K5Eu2Si4O13F (space group P21/m) was studied in r2SCAN, where its energy separation between the spin-up and spin-down valence band maxima equals 0.37 eV and its energy of the other spin channel's band edge above the conduction band minimum equals 3.78 eV.